Computed values

crystal	space group	method	result
ordered Ta0.5Nb1.5GaB	P3m1	r²SCAN	Fermi-level DOS including spin-orbit effects 0.24 per eV per atom
Mg2NiIrGe2	Ibam	r²SCAN	Fermi-level DOS including spin-orbit effects 0.43 per eV per atom
ScFe4Sn6	I-42m	r²SCAN	Fermi-level DOS including spin-orbit effects 0.43 per eV per atom
BaCuSnAs2	C2/m	r2SCAN+rVV10	Fermi-level DOS including spin-orbit effects 0.42 per eV per atom
NiPdSb6	C2/m	r2SCAN+rVV10	Fermi-level DOS including spin-orbit effects 0.59 per eV per atom
U2Mo3Ge4	P21/c	r²SCAN	Fermi-level DOS including spin-orbit effects 0.66 per eV per atom
Ce4ThN5	I4/m	r²SCAN	Fermi-level DOS including spin-orbit effects 0.74 per eV per atom
K4Np3ZrS8	R-3m	r2SCAN+rVV10	Fermi-level DOS including spin-orbit effects 0.36 per eV per atom
Cs2NaYbI6	Fm-3m	r2SCAN+rVV10	Fermi-level DOS including spin-orbit effects 0.65 per eV per atom
BiCoRhO6	P312	r2SCAN+U	Fermi-level DOS including spin-orbit effects 0.37 per eV per atom
La4RhIrTe2	P2/m	r2SCAN+rVV10	Fermi-level DOS including spin-orbit effects 0.67 per eV per atom
Bi6AsO12	R-3	r²SCAN	Fermi-level DOS including spin-orbit effects 0.48 per eV per atom
Ni2CoSb	P4/mmm	r²SCAN	Fermi-level DOS including spin-orbit effects 0.33 per eV per atom
Hf4GeC2P	P-6m2	r²SCAN	Fermi-level DOS including spin-orbit effects 0.29 per eV per atom
Rb2Mn2USe6	C2/m	r2SCAN+rVV10	Fermi-level DOS including spin-orbit effects 0.32 per eV per atom
Au4InSn5	Immm	r²SCAN	Fermi-level DOS including spin-orbit effects 0.35 per eV per atom
LaPd6Au5	Immm	r²SCAN	Fermi-level DOS including spin-orbit effects 0.25 per eV per atom
ordered Ba0.5Ca0.5Pd2Sn	P-6m2	r²SCAN	Fermi-level DOS including spin-orbit effects 0.53 per eV per atom
YPdAu4	R3m	r²SCAN	Fermi-level DOS including spin-orbit effects 0.49 per eV per atom
YPdAuSn	F-43m	r²SCAN	Fermi-level DOS including spin-orbit effects 0.35 per eV per atom
SrEu2UO6	P21/c	r²SCAN	Fermi-level DOS including spin-orbit effects 1.19 per eV per atom
TaNbNiPt	P4mm	r²SCAN	Fermi-level DOS including spin-orbit effects 0.51 per eV per atom; spin-orbit-corrected cohesive energy E_coh 6.32 eV per atom
Mn3Ir	P63/mmc	r²SCAN	Fermi-level DOS including spin-orbit effects 0.53 per eV per atom; spin-orbit-corrected cohesive energy E_coh 4.35 eV per atom
Fe4Rh4Pt5	I4/m	r²SCAN	Fermi-level DOS including spin-orbit effects 0.77 per eV per atom; spin-orbit-corrected cohesive energy E_coh 5.22 eV per atom
BaAmVO4	I4mm	r2SCAN+U	Fermi-level DOS including spin-orbit effects 0.67 per eV per atom
Ni4Sb	I4/m	r²SCAN	Fermi-level DOS including spin-orbit effects 0.80 per eV per atom
Y4SbAsTe2	P2/m	r2SCAN+rVV10	Fermi-level DOS including spin-orbit effects 0.40 per eV per atom
RhIr	R-3m	r²SCAN	Fermi-level DOS including spin-orbit effects 1.08 per eV per atom; spin-orbit-corrected cohesive energy E_coh 5.86 eV per atom
CaPd7Te2	I4/mmm	r²SCAN	Fermi-level DOS including spin-orbit effects 0.50 per eV per atom
IrPtSn2	Pmma	r²SCAN	Fermi-level DOS including spin-orbit effects 0.39 per eV per atom
Sr2Au4ZnIn3	P-4m2	r²SCAN	Fermi-level DOS including spin-orbit effects 0.48 per eV per atom
Ti4PtZn3	Pmma	r²SCAN	Fermi-level DOS including spin-orbit effects 0.61 per eV per atom; spin-orbit-corrected cohesive energy E_coh 3.95 eV per atom